Calculated properties

TiSn3SSe7 (P3m1), +1.5% (0001) biaxial strain by r2SCAN+D3(BJ) -> elastic strain energy 4.684 meV per atom, mean in-plane normal stress in the tension-positive convention 1.966 GPa
MgTaRuIr (F-43m) by vdW-DF3-opt2 -> atomic volume 15 Å³ per atom
Ti4RuAu (P4/mmm), +3.6% uniaxial strain along [001], other dimensions held by DFT (PBEsol) (remark: doubtful) -> elastic strain energy 10.70 meV per atom
BaSrPb4O6 (Amm2), fixed BaSrSn4O6 cell by hybrid DFT (HSE06) -> average nearest-neighbor distance 2.245 angstrom, avg. NN distance at the Pb site (3 neighbors) 2.190 angstrom
MgMn2Al5 (I4/mmm) by SevenNet-0 (machine-learned potential) -> formation energy from the elements -0.1 eV per atom
CsRbCaFeH6 (P3m1) by N12-SX -> calculated Eg^dir 2.275 eV
MgZnSe2 (P3m1), under uniaxial strain of +4.5% in the [0001] direction, other dimensions fixed by DFT (PBEsol) -> orientationally averaged effective hole mass (harmonic average) 0.345 m_0, elastic strain energy 14.00 meV per atom, uniaxial tensile stress (negative in compression) 4.126 GPa
Ni2BiCuIn8 (P422) by r2SCAN+rVV10 -> atomic volume 21 Å³ per atom
RuCo3Ag (R3m), at 8 GPa by TM -> density of states N(E) averaged over approximately EF ± 0.2 eV 1.149 states/eV per atom, spin polarisation in the vicinity of the Fermi level -36.31 %, maximum spin magnetic moment on a single atom 1.789 Bohr magnetons
MgCu2SiTe4 (I-42m) by PET-OMat-S+D3(BJ) (machine-learned potential) -> G_VRH 18.47 GPa, E_Hill 49.74 GPa, stiffness matrix element C11 68.89 GPa, stiffness matrix element C12 46.79 GPa, stiffness matrix element C13 47.52 GPa, stiffness matrix element C33 65.02 GPa
PbSn2HgS4 (P2/m) by DFT (LDA) -> atomic volume 23 Å³ per atom
MgNa2SnSe4 (I-4) by hybrid DFT (HSE06) (remark: doubtful: it relaxed to a cell whose proportions differ from the given one's by over 8%) -> calculated Eg^dir 2.767 eV, orientationally averaged effective hole mass (harmonic average) 0.647 m_0, G_VRH 8.20 GPa, E_Hill 22.20 GPa, stiffness matrix element C11 46.86 GPa, stiffness matrix element C12 22.15 GPa
Lu2ScInN (P4/mmm) by AM05 -> bulk modulus 106 GPa
Hf2VS4Se2 (P3m1), fixed Mo2VS4Se2 cell by r2SCAN+D3(BJ) -> magnetic moment per atom 0.1 μ_B/atom
Ca2PbI6 (P-31m) by DFT (r2SCAN) (remark: doubtful: it includes the strain energy of another functional's geometry) -> formation energy from the elements -1.7 eV per atom
Mn3Al2Si (Cmmm) by hybrid DFT (HSE06) (remark: doubtful) -> atomic volume 15 Å³ per atom
KCuH3 (P63/mmc) by PET-OMat-S (machine-learned potential) -> stiffness matrix element C44 9.08 GPa, Poisson's ratio (Hill) 0.254, vL (polycrystal) 4.402 km/s, transverse wave speed cT in a polycrystalline solid 2.526 km/s, θD from elastic constants 354.9 K
MgZnSn2P4O16 (C2/m), +3% biaxial strain in (001), no Poisson relaxation by hybrid DFT (HSE06) -> calculated Eg^dir 4.599 eV
CuAgGeS3 (Cm) by DFT (PBEsol) -> atomic volume 20 Å³ per atom
RbBeAs (P63/mmc) by mBEEF -> formation energy from the elements -0.5 eV per atom
NbPtS3Se (P3m1) by hybrid DFT (HSE06) -> density of states N(E) averaged over approximately EF ± 0.2 eV 0.321 states/eV per atom
RbCuF6 (R-3m) by MGGAC (remark: doubtful) -> electron effective mass m* 4.13 m_0
SiGe7 (P-4m2), +3% axial strain in the [001] direction by DFT (PBEsol) -> calculated energy gap 0.0 eV
SmInTe2 (R-3m) by PBEsol+SOC -> density of states N(E) averaged over approximately EF ± 0.2 eV 2.652 states/eV per atom, maximum spin magnetic moment on a single atom 5.354 Bohr magnetons, maximum absolute m_orb over all atomic sites 2.000 Bohr magnetons
Ta2VO6 (P42/mnm), +3% biaxial strain in (001), no Poisson relaxation by MACE-MPA-0 (machine-learned potential) (remark: not the ground state) -> elastic strain energy 24.61 meV per atom, mean in-plane normal stress in the tension-positive convention 10.26 GPa
Na6CdSn2 (C2/m) by PET-MAD-S 1.6 (machine-learned potential) -> atomic volume 29 Å³ per atom
WCo2 (C2/m) by SCAN+rVV10 -> density of states N(E) averaged over approximately EF ± 0.2 eV 0.983 states/eV per atom
CuAg3Cd2Ge2S2Te6 (P1), at 8 GPa by DFT (PBEsol) (remark: doubtful: this method may have relaxed the cell to another structure than the given one) -> atomic volume 22 Å³ per atom
C8H8BrNS2 (P21) by HSE06+D3(BJ) -> calculated energy gap 2.3 eV
BaZrPbO5 (C2/c), +1% (100) biaxial strain by hybrid DFT (HSE06) -> distance from Pb to its farthest first-shell neighbor 2.054 angstrom, strain component in the direction normal to (100) -0.357 %
MnPt3Ni4 (P4/mmm), +1% biaxial strain in (001), no Poisson relaxation by DFT (PBEsol) (remark: not the ground state) -> density of states N(E) averaged over approximately EF ± 0.2 eV 1.439 states/eV per atom, spin polarisation in the vicinity of the Fermi level -24.70 %, maximum spin magnetic moment on a single atom 3.377 Bohr magnetons, E_MAE (easy axis > 0) 0.311 meV per atom, magnetocrystalline anisotropy energy density (positive for an easy axis) 3.893 MJ/m³, orbital moment m_orb of the most strongly magnetic element 0.005 Bohr magnetons
Sc2TaNbO8 (Pnc2), -1.2% (001) biaxial strain by DFT (r2SCAN) -> electron effective mass m* 1.58 m_0